Crystal, Case, Method, Remark, "E_kin,proj(t = 0.1 fs) [eV]", "E_kin,proj(t = 1 fs) [eV]", "E_kin,proj(t = 2 fs) [eV]", "E_kin,proj(t = 2.9 fs) [eV]", "E_kin,proj(t = 3.9 fs) [eV]", "E_kin,proj(t = 5.1 fs) [eV]"
a-SiO2 with F (reconstructed), "one impact of a neutral 25 eV H atom, incidence along the surface normal, impact parameter 0.56 Å with respect to F at 1.4 Å depth and 0.92 Å with respect to Si at 2.3 Å depth, surface temperature 0 K, depth counted downward from the top host atom", r2SCAN molecular dynamics, "one trajectory, not a mean; a learned potential made the glass", 25.02, 24.96, 24.53, 22.49, 15.26, 16.48